Simulation summary

reaction Rh(C2H4)2(acac)(g) + 3/14 CH3OH(g) → Rh(s) + 5/7 Hacac(g) + 17/7 C2H4(g) + 3/14 HCHO(g) + 4/7 CO(g), Hacac: acetylacetone (enol), acac: acetylacetonate by RPBE//rev-vdW-DF2 (remark: this method missed its lab check, putting depositions too far uphill) -> electronic reaction energy 0.77 eV, reaction free energy with each gas at 1 bar (200 °C) -1.51 eV, reaction free energy with each gas at 1 bar (300 °C) -1.94 eV, reaction free energy with each gas at 1 bar (400 °C) -2.36 eV